Ru2P2S [Pbcn] by r2SCAN+rVV10 → ΔEf -0.5 eV atom⁻¹